{"compound": "monoclinic ZrSiO4", "space_group": "P21/c, #14", "method": "PBE0+D3(BJ)", "calculated band gap [eV]": 5.04, "observed": "ZrSiO4 (phase not stated): band gap 6.5 eV"}